Computed values

NbSSe, sheet, two layers, turned 180°, Se over S
functional: LDA
electronic density of states near the Fermi level (within about 0.2 eV): 0.903 states/eV per atom

Bi2Cu2InPd2Sn (#156), superlattice with 1/1 periodicity
functional: r2SCAN+rVV10
atomic volume: 20.4 Å³ per atom